Computed values

additional Ta atom in organosilicate glass (SiCOH) with a 25% fraction of CH₂ bridging groups, charge +3 e, most stable site in each amorphous cell, cell-averaged / DFT (r2SCAN) (remark: this method missed its lab check; the glass is a bond-switching model) / d_min(Ta–X), X = any neighbouring atom: 1.70 Å